## A-lanthanum(III) oxide, Oᵢ–Oᵢ, in its lowest form at each charge
HSE results
remark: the pair may not be bound; not checked against measurements
(0/2-) charge transition level above the VBM: 1.91 eV
d(ET − EV)/dp, 0/-2 level: 9 meV/GPa
d[EC − ε(0/-2)]/dP: -4 meV/GPa

## second intermediate in the aqueous cleavage of the Sn-O bond of Sn(CH3)(OH)2-OSn(OH)2CH3 (a cluster model of a tin-oxo resist) by HO2⁻ (keeping its O-O bond), 3 further explicit waters, etchant at 1 mol/L, a path on which the metal first binds the new group; at this point: with the bond whole and a new group other than water on the metal
ωB97M-V/SMD//B3LYP-D4 results
Wiberg bond index (WBI) for the Sn-O bond to the departing group: 0.49
partial charge on the central Sn from IAO population analysis: 1.83 e
charge of the departing O atom in the intrinsic atomic orbital basis: -0.88 e

## amorphous mixed oxide of indium, gallium and zinc in the atomic proportions 4:2:3, O atom (bonded to 1 In, 1 Ga and 1 Zn at 1.83 to 2.10 Å), defect-free, quenched sample 4
HSE06 on r²SCAN geometries results
remark: such values missed their lab check; a learned potential made the glass
¹⁷O quadrupolar coupling constant C_Q: 4.95 MHz

## In-Ga-Zn-O in the amorphous phase, cation composition In:Ga:Zn = 5:1:3
r²SCAN results
remark: a learned potential made the glass
In coordination number distribution, CN = 4: 1 %
In coordination number distribution, CN = 5: 45 %
In coordination number distribution, CN = 6: 54 %
In coordination number distribution, CN = 7: 0 %

## transfer of CH₂CHCH from adsorbed Rh(CH₂CHCH) to the Rh(211) surface, leaving a Rh adatom
rev-vdW-DF2 results
remark: this method missed its lab check; the saddle has no imaginary mode on a rigid slab
Ea from the adsorbed reactant: 0.40 eV

## clean ruthenium (0001) surface, reaction Ru(EtCp)2 → C14H17Ru* + H* (by C-H scission; Ru(EtCp)2 = bis(ethylcyclopentadienyl)ruthenium) at a full inhibitor layer of butanethiol (bound by BuSH → C4H9S* + ½ H2; 5.7 per nm²), 1.57 nm² cell, gas at 10 Pa
transition-state theory on optB88-vdW//r²SCAN+rVV10 results
remark: not checked against measurements; a structure isn't fully relaxed; from a constrained structure, not a true saddle; with estimated vibrations
activation energy for reaction out of the adsorbed state from the Arrhenius equation at 250 °C: 4.97 eV
log10 of the rate constant from the adsorbed state in s⁻¹ at 250 °C: -35.1
log10 of the reaction probability at 250 °C: -47.2

## gaseous SnCl(OH), name: chloro(hydroxo)tin
binary-encounter-Bethe (BEB) theory on Hartree-Fock orbitals with an ωB97M-V threshold results
remark: not checked against measurements
12 eV total electron ionisation (EI) cross-section: 0.294 Å²
15 eV total electron ionisation (EI) cross-section: 1.45 Å²
20 eV total electron ionisation (EI) cross-section: 3.52 Å²
30 eV total electron ionisation (EI) cross-section: 6.21 Å²
50 eV total electron ionisation (EI) cross-section: 8.24 Å²
70 eV total electron ionisation (EI) cross-section: 8.58 Å²

## aluminium phosphide (AlP) (F-43m), (112) antiphase boundary, after sliding sideways from the ideal structure, mean of two inequivalent boundaries
r²SCAN results
remark: not checked against measurements; the two boundaries charge each other, so it depends on their spacing
fault energy per unit area: 1500 mJ/m²

## non-polar orthorhombic (Pbcn) Hf0.5Zr0.5O2 with Sn on 6.25% of the cation sites, stress-free, one quasi-random Hf15Zr15Sn2O64 cell
HSE06 on r²SCAN+rVV10 geometries results
remark: not checked against measurements
relative energy with respect to the ferroelectric Pca2_1 phase: -5.6 meV per formula unit

## product complex of the gas-phase reaction HfCp2Cl2 + SiF(OH)(OSiH3)2 → Hf(OSiF(OSiH3)2)CpCl2 + CpH, singlet; second reactant: a molecular model of a silanol beside a fluoride; surface modeled: silica
PW6B95-D3(BJ)//ωB97X-D3(BJ) results
remark: not checked against measurements
ΔH(298 K) relative to separated reactants: -47.1 kJ mol⁻¹

## amorphous InGaZnO4 (cooled at 270 K/ps), O atom (bonded to 1 In and 2 Ga; 2.32 Å from the defect) at an O vacancy holding one H (charge +1; as H on metal; the missing O was bonded to 1 In, 1 Ga and 2 Zn; nearest metals Ga at 1.9 Å, Zn at 2.0 Å, In at 2.1 Å, Zn at 2.6 Å and Ga at 3.5 Å)
LAK on r²SCAN geometries results
remark: such values missed their lab check; a learned potential made the glass
¹⁷O quadrupolar coupling constant C_Q: 5.15 MHz

## gas-phase dissociative electron attachment e⁻ + GaCl2(OPh) → GaCl(OPh) + Cl⁻
PBE0-D3(BJ)//ωB97X-D3(BJ) results
remark: not checked against measurements
thermodynamic threshold (T = 0 K): 0.56 eV